GGA-PBE predicts that a (100) slab of bismuth oxyselenide (I4/mmm, No. 139) (d_slab = 3.9 Å) has a surface formation energy of 0.4 J/m².

LDA gives a (110) slab of NaCl-type scandium monophosphide (d_slab = 9.3 Å) (remark: doubtful: it includes the strain energy of another functional's geometry) a surface formation energy of 1.9 J/m².

GGA-PBE predicts that a (11-20) slab of AsCdGeP (R3m, No. 160) (d_slab = 6.1 Å) (remark: doubtful: it includes the strain energy of another functional's geometry) has a surface formation energy of 0.3 J/m².

GGA-PBEsol predicts that a (0001) slab of C40 chromium disilicide (d_slab = 10.5 Å) (remark: doubtful) has a surface formation energy of 2.2 J/m².